Computed values

| Compound | Symmetry | System | Theory | Remark | Result |
|---|---|---|---|---|---|
| orthorhombic Ca2Zn4Al3Sn | C222 | - | r2SCAN meta-GGA | - | density 4.551 g/cm³; mean distance to the nearest neighbour 2.660 Å; lattice constant a 5.843 Å; lattice constant b 11.57 Å; lattice constant c 5.841 Å; mean distance from Al to its 8 nearest neighbours 2.779 Å |
| (100) tetragonal Zr2AuAg surface | I4/mmm | 4.2 Å film | HSE06 hybrid DFT | doubtful: it includes the strain energy of another functional's geometry | surface energy 1.40 J/m2 |
| (110) cubic SrAuBi surface | F-43m | 10.0 Å film | DFT (PBEsol) | - | mean distance to the nearest neighbour 2.949 Å; distance between the film's outermost nuclei 7.716 Å; shortest distance between two atoms 2.893 Å |
| Rh | - | (001) film, about 9 Å thick, with Ni for the outermost Rh | DFT-LDA | - | net magnetic moment 0.32 μB/atom |